DFT results

Compound; Space group; Theory; Result
BaRuAgP; P4/nmm; r²SCAN; "3p orbital population per P atom (occupied states) 3.8; band center ε_3p − E_F of occupied P states -4.36 eV"
CaMgGa2Al2; P-3m1; r²SCAN; "4s orbital population per Ga atom (occupied states) 1.2; band center ε_4s − E_F of occupied Ga states -6.52 eV; 4p orbital population per Ga atom (occupied states) 2.7; band center ε_4p − E_F of occupied Ga states -2.94 eV; 3p orbital population per Al atom (occupied states) 2.4; band center ε_3p − E_F of occupied Al states -3.43 eV"
Sc4Pd7Si2; Pbam; r²SCAN; "3d orbital population per Sc atom (occupied states) 1.7; band center ε_3d − E_F of occupied Sc states -2.43 eV; 4d orbital population per Pd atom (occupied states) 9.3; band center ε_4d − E_F of occupied Pd states -3.64 eV; 3p orbital population per Si atom (occupied states) 3.1; band center ε_3p − E_F of occupied Si states -3.76 eV"
USn2Se4; Pbam; r²SCAN+rVV10; "4p orbital population per Se atom (occupied states) 4.4; normalized first moment of the occupied Se 4p projected density of states about the VBM -2.86 eV"
Ta7V6; R-3m; r²SCAN; "5d orbital population per Ta atom (occupied states) 4.1; band center ε_5d − E_F of occupied Ta states -1.73 eV; 3d orbital population per V atom (occupied states) 3.9; band center ε_3d − E_F of occupied V states -1.32 eV"
Rb4RaCl6; Cmcm; r²SCAN+rVV10; "4p orbital population per Rb atom (occupied states) 6.0; normalized first moment of the occupied Rb 4p projected density of states about the VBM -8.35 eV; 3p orbital population per Cl atom (occupied states) 5.8; normalized first moment of the occupied Cl 3p projected density of states about the VBM -0.60 eV"
AgAl7; P-1; r²SCAN; "4d orbital population per Ag atom (occupied states) 9.7; band center ε_4d − E_F of occupied Ag states -6.11 eV; 3p orbital population per Al atom (occupied states) 2.1; band center ε_3p − E_F of occupied Al states -4.50 eV"
carbon; Fmmm; r²SCAN+rVV10; "2p orbital population per C atom (occupied states) 2.9; band center ε_2p − E_F of occupied C states -7.20 eV"
K2AgRhF6; Fm-3m; r²SCAN; "3p orbital population per K atom (occupied states) 6.0; normalized first moment of the occupied K 3p projected density of states about the VBM -12.74 eV; 4d orbital population per Ag atom (occupied states) 9.9; normalized first moment of the occupied Ag 4d projected density of states about the VBM -1.30 eV; 4d orbital population per Rh atom (occupied states) 7.1; normalized first moment of the occupied Rh 4d projected density of states about the VBM -1.66 eV"
Sc2Mg5Al; Amm2; r²SCAN; "3d orbital population per Sc atom (occupied states) 2.2; band center ε_3d − E_F of occupied Sc states -1.08 eV; 3p orbital population per Al atom (occupied states) 3.3; band center ε_3p − E_F of occupied Al states -2.21 eV"
Sc3MnGa5; Amm2; r²SCAN; "3d orbital population per Sc atom (occupied states) 1.9; band center ε_3d − E_F of occupied Sc states -1.91 eV; 3d orbital population per Mn atom (occupied states) 5.6; band center ε_3d − E_F of occupied Mn states -3.01 eV; 4s orbital population per Ga atom (occupied states) 1.1; band center ε_4s − E_F of occupied Ga states -7.06 eV"
CoCu; P-3m1; r²SCAN; "3d orbital population per Co atom (occupied states) 7.8; band center ε_3d − E_F of occupied Co states -2.77 eV; 3d orbital population per Cu atom (occupied states) 9.8; band center ε_3d − E_F of occupied Cu states -3.09 eV"
GaSnGe2; I-42d; r²SCAN; "4s orbital population per Ga atom (occupied states) 1.1; band center ε_4s − E_F of occupied Ga states -6.40 eV; 4p orbital population per Ga atom (occupied states) 2.0; band center ε_4p − E_F of occupied Ga states -3.29 eV; 5s orbital population per Sn atom (occupied states) 1.3; band center ε_5s − E_F of occupied Sn states -7.13 eV"
C11H16ClN3O6S2; P-1; r²SCAN+rVV10; "2p orbital population per N atom (occupied states) 3.9; normalized first moment of the occupied N 2p projected density of states about the VBM -5.32 eV; 3p orbital population per S atom (occupied states) 1.5; normalized first moment of the occupied S 3p projected density of states about the VBM -7.69 eV; 3p orbital population per Cl atom (occupied states) 5.0; normalized first moment of the occupied Cl 3p projected density of states about the VBM -3.57 eV"
C8H4CuN2O4; Pnma; r²SCAN+rVV10; "2p orbital population per N atom (occupied states) 3.2; normalized first moment of the occupied N 2p projected density of states about the VBM -6.16 eV; 1s orbital population per H atom (occupied states) 0.6; normalized first moment of the occupied H 1s projected density of states about the VBM -7.33 eV"
IrCuAg; P4/nmm; r²SCAN; "5d orbital population per Ir atom (occupied states) 7.9; band center ε_5d − E_F of occupied Ir states -3.72 eV; 3d orbital population per Cu atom (occupied states) 9.7; band center ε_3d − E_F of occupied Cu states -2.68 eV; 4d orbital population per Ag atom (occupied states) 9.9; band center ε_4d − E_F of occupied Ag states -4.99 eV"